{"compound": "Ga2P2SnO8", "space_group": "P-3", "system": "on the lattice of In2P2SnO8", "method": "rev-vdW-DF2", "calculated smallest direct gap [eV]": 3.908}
{"compound": "B5Al2Sb7", "space_group": "I-4m2", "method": "PET-OMat-S (machine-learned potential)", "elastic constant C44 [GPa]": 43.41, "Poisson's ratio (Hill average)": 0.260, "Vickers hardness (empirical estimate) [GPa]": 6.655, "longitudinal speed of sound in a polycrystal [km/s]": 5.047, "transverse speed of sound in a polycrystal [km/s]": 2.876, "elastic Debye temperature [K]": 342.9}
{"compound": "Be2Zn3S4Te", "space_group": "R3m", "method": "DFT (PBEsol)", "volume [Å³ per atom]": 19}
{"compound": "Ti3VC2P2", "space_group": "P-3m1", "method": "rev-vdW-DF2", "remark": "doubtful: it includes the strain energy of another functional's geometry", "energy relative to the P3m1 order [meV/atom]": -0.286}
{"compound": "PbSnTe2", "space_group": "Amm2", "method": "r2SCAN+rVV10", "calculated band gap [eV]": 0.4}
{"compound": "Ba2Mn2O5", "space_group": "P4/mmm", "method": "SCAN", "remark": "not the ground state", "net magnetic moment [μB per atom]": 0.9}
{"compound": "Y2Ag6Al", "space_group": "C2/m", "method": "DFT (r2SCAN)", "density of states within about 0.2 eV of the Fermi level [states/eV per atom]": 0.440}
{"compound": "Hf4MoSi3", "space_group": "I4/mcm", "system": "+0.8% biaxial strain in the (110) plane", "method": "DFT (r2SCAN)", "strain normal to the (110) plane [%]": -0.404}
{"compound": "Ta7Pd6", "space_group": "R-3m", "method": "hybrid DFT (HSE06)", "calculated band gap [eV]": 0.0}
{"compound": "CaMg", "space_group": "Pm-3m", "method": "hybrid DFT (HSE06)", "volume [Å³ per atom]": 32}
{"compound": "C10H10Cl6IN2P", "space_group": "C2/m", "method": "rVV10", "remark": "without LO-TO splitting", "highest zone-center phonon frequency [cm⁻¹]": 3137}
{"compound": "Cd2Zn3S2Te3", "space_group": "R3m", "system": "-1% biaxial strain in the (0001) plane", "method": "DFT (r2SCAN)", "energy relative to the unstrained cell [meV/atom]": 1.903, "mean in-plane stress, positive in tension [GPa]": -1.000}